* Rb3CoH6 (Fm-3m): AM05 Hill-averaged Poisson ratio 0.236, polycrystalline longitudinal sound velocity 3.632 km/s, transverse wave speed cT in a polycrystalline solid 2.134 km/s, Debye characteristic temperature from elastic data 282.5 K
* gold(III) chloride (P2_1/c), at a pressure of 8 GPa: TASK calculated smallest direct gap 1.472 eV
* silicon disulfide (I4/mcm): rev-vdW-DF2 heat of formation -0.7 eV atom⁻¹ [experiment: SiS2 (Ibam): formation enthalpy -250.6 kJ/mol (298 K)]
* Ti3Sc3P2As3Sb (Cm): DFT-r2SCAN calculated VBM–CBM gap 0.0 eV
* Hf2AlO (P63/mmc): MACE-MPA-0 (machine-learned potential) K0 148 GPa
* C6H8Ga2O4 (P-1): r²SCAN+D3(BJ) conduction-band effective mass 0.70 m₀
* Al2NbV3N2 (P3m1), ε_biax = -3% in the (11-20) plane: DFT-r2SCAN a 2.838 Å, c 13.08 Å, D_calc 5.813 g/cm³, nearest-neighbor distance averaged over all atoms 2.162 Å, shortest V nearest-neighbour distance 1.956 Å, distance from V to its farthest first-shell neighbor 2.009 Å
* Ni2RuW5 (P-4m2): DFT-HSE06 volume 14 Å^3/atom
* Au4Ti (Pnma): DFT-r2SCAN distance from Au to its farthest first-shell neighbor 2.984 Å
* SnCoMn (Cmcm): DFT-HSE06 (remark: doubtful: it relaxed to a cell whose proportions differ from the given one's by over 8%) net magnetization 1.9 μ_B/atom [experiment: SnCoMn (Ni2In type, P63/mmc): saturation moment per atom 0.7 μB]
* triclinic niobium trisulfide, ε_biax = -1.6% in the (001) plane: HSE06+D3 distance from S to its farthest first-shell neighbor 2.617 Å, strain perpendicular to the (001) plane 0.993 %
* AlCo7 (Fm-3m), ε_biax = +1.6% in the (001) plane: SCAN net magnetization 1.4 μ_B/atom